| Compound | Space group | Case | Functional | Result |
|---|---|---|---|---|
| WMo2Si6 | C222 | -1.5% biaxial strain in the (001) plane | PET-MAD-S 1.6 (machine-learned potential) | energy relative to the unstrained cell 7.266 meV/atom; mean in-plane stress, positive in tension -6.178 GPa |
| cubic Pb₂HfTiO₆ | No. 225 | (001)-plane biaxial strain: +2.25%, cell clamped out of plane | SevenNet-l3i5 (machine-learned potential) | energy relative to the unstrained cell 15.55 meV/atom; mean in-plane stress, positive in tension 7.779 GPa |
| BaSrF4 | P4/nmm | +0.5% biaxial strain in the (001) plane | DFT (PBEsol) | energy relative to the unstrained cell 0.142 meV/atom; mean in-plane stress, positive in tension 0.565 GPa |
| monoclinic VP₂O₇ | No. 14 | -1.6% (001) biaxial strain | PET-OMat-S (machine-learned potential) | energy relative to the unstrained cell 2.200 meV/atom; mean in-plane stress, positive in tension -1.506 GPa |
| orthorhombic Pb₈S₂Se₃Te₃ | No. 25 | -1% axial strain in the [001] direction | DFT (PBE) | energy relative to the unstrained cell 0.542 meV/atom; uniaxial stress, positive in tension -0.548 GPa |
| wurtzite ZnS | P63mc | +2.4% biaxial strain in the (0001) plane, other dimensions held | DFT (PBE) | energy relative to the unstrained cell 10.66 meV/atom; mean in-plane stress, positive in tension 3.579 GPa |
| orthorhombic V₂HfTa₂C₅ | No. 71 | +1.6% (010) biaxial strain | PET-OMat-S (machine-learned potential) | energy relative to the unstrained cell 10.20 meV/atom; mean in-plane stress, positive in tension 9.161 GPa |
| cubic Si₄GeC₃ | No. 215 | -1% (001) biaxial strain | PET-MAD-S 1.6 (machine-learned potential) | energy relative to the unstrained cell 2.685 meV/atom; mean in-plane stress, positive in tension -3.422 GPa |
| Mo2Ni3P | P63/mmc | -2.25% biaxial strain in the (10-10) plane, other dimensions held | SevenNet-l3i5 (machine-learned potential) | energy relative to the unstrained cell 25.41 meV/atom; mean in-plane stress, positive in tension -16.12 GPa |
| alpha-tin monosulfide | - | -1.2% (100) biaxial strain | DFT (LDA) | energy relative to the unstrained cell 2.142 meV/atom; mean in-plane stress, positive in tension -1.284 GPa |
| rhombohedral Ni₃Fe | No. 166 | -1% (0001) biaxial strain | SevenNet-0 (machine-learned potential) | energy relative to the unstrained cell 1.476 meV/atom; mean in-plane stress, positive in tension -2.198 GPa |
| trigonal MgZnSe₂ | No. 156 | -0.8% (0001) biaxial strain | PET-OMAD-S+D3(BJ) (machine-learned potential) | energy relative to the unstrained cell 0.917 meV/atom; mean in-plane stress, positive in tension -0.800 GPa |
| orthorhombic Fe₃CoB₂ | No. 42 | +1.6% axial strain in the [010] direction | MACE-MPA-0 (machine-learned potential) | energy relative to the unstrained cell 2.539 meV/atom; uniaxial stress, positive in tension 5.620 GPa |
| Mo₂SeS₃ | - | nanosheet, in-plane ε_xx = ε_yy = -0.8% | DFT (LDA) | energy relative to the unstrained cell 2.323 meV/atom; mean in-plane stress, positive in tension -1.424 N/m |
| K4PtNiH4 | P4/mmm | -2% uniaxial strain along [110] | DFT (PBE) | energy relative to the unstrained cell 0.937 meV/atom; uniaxial stress, positive in tension -0.745 GPa |
| rhombohedral Nd₂Li₃Ag | No. 166 | +2% axial strain in the [0001] direction | PET-OMat-S (machine-learned potential) | energy relative to the unstrained cell 0.978 meV/atom; uniaxial stress, positive in tension 0.642 GPa |